orthorhombic hafnium triselenide (HfSe₃) in Cmcm, (110)-oriented surface, outermost layer Se, subsurface Hf, from the bulk band edges; HSE; electron affinity χ: 4.52 eV
Cs3HgCl5 in Pnma, (001) surface, ending in Cl over Cs, from the bulk band edges; HSE; electron affinity χ: 2.80 eV
orthorhombic NiGeO₃ in Pmma, (201)-oriented surface, outermost layer O, subsurface O and O, from the bulk band edges; r2SCAN+U; electron affinity χ: 5.18 eV
orthorhombic Ag2SO4 in Fddd, (010) surface, ending in 2 O over Ag, from the bulk band edges; HSE; electron affinity χ: 4.21 eV
cubic Ga₄As₃P in P4̄3m, (100)-oriented surface, outermost layer half a plane of Ga, subsurface AsP, from the bulk band edges; r²SCAN; electron affinity χ: 3.59 eV
tetragonal Ag₂CdGeS₄ in I4̄2m, (101)-oriented surface, outermost layer half a plane of Cd, subsurface S, from the bulk band edges; HSE; electron affinity χ: 4.49 eV
triclinic KNa₂P₃O₉ in P1̄, (100)-oriented surface, outermost layer O, subsurface KO₂, from the bulk band edges; HSE; electron affinity χ: 0.81 eV
cubic BaTaF₇ in Pa3̄, (100)-oriented surface, outermost layer F, subsurface F, F (out of TaF), F, Ta (out of TaF) and F, from the bulk band edges; r²SCAN; electron affinity χ: 4.45 eV
rhombohedral Sr₇CaPt₂O₁₂ in R32, (101̄1)-oriented surface, outermost layer Sr, subsurface O, from the bulk band edges; HSE; electron affinity χ: 0.62 eV
tetragonal Ag₂InAlSe₄ in I4̄, (101)-oriented surface, outermost layer Ag, subsurface Se, from the bulk band edges; HSE; electron affinity χ: 4.40 eV
51R-silicon carbide, (101̄1)-oriented surface, outermost layer SiC, subsurface SiC, SiC, SiC and Si₉C₉, from the bulk band edges; HSE; electron affinity χ: 3.37 eV [measured: SiC (4H, P63mc): electron affinity = 3.55 eV]
rhombohedral Sr₄RuO₆ in R3̄c, (011̄2)-oriented surface, outermost layer O, subsurface 2 Sr, from the bulk band edges; r²SCAN; electron affinity χ: 2.45 eV
rhombohedral calcium cyanamide (CaCN₂) in R3̄m, (112̄0)-oriented surface, outermost layer CaCN₂, subsurface CaCN₂, from the bulk band edges; HSE; electron affinity χ: 0.44 eV
tetragonal Cs₃CdCl₅ in I4/mcm, (110)-oriented surface, outermost layer half a plane of Cs₂Cl₂, subsurface CsCl₂, from the bulk band edges; HSE; electron affinity χ: 1.85 eV
ordered chalcopyrite zinc tin phosphide, (101)-oriented surface, outermost layer half a plane of P, subsurface Zn, from the bulk band edges; r²SCAN; electron affinity χ: 3.70 eV [measured: ZnSnP2 (chalcopyrite, I-42d): electron affinity = 4.25 eV]
triclinic sodium bichromate (Na₂Cr₂O₇) in P1̄, (001)-oriented surface, outermost layer Na, subsurface Na and 3 O, from the bulk band edges; r²SCAN; electron affinity χ: 4.15 eV